Computed values

Compound, Case, Method, Remark, "Forward barrier Ea,fwd, referenced to the adsorbed reactant [eV]"
decomposition of adsorbed CH₂CH to adsorbed CH₂ and adsorbed CH on the Ru(10-15) surface, -, optB88-vdW//rev-vdW-DF2, the same calculation in rev-vdW-DF2 missed its lab check, 0.94
MoO(ads) → Mo(ads) + O(ads) on C-covered Mo(110) (7.1 C atoms/nm²), lateral cell area: 1.12 nm², RPBE//rev-vdW-DF2, "the surface itself rearranges; the layer rearranges into a higher form than its reference, and a lower one may exist; the layer has a lower arrangement that the search missed; the search may have missed a lower arrangement of the layer; may include a further rebuilding of the surface; only an estimate, as no saddle converged", 0.96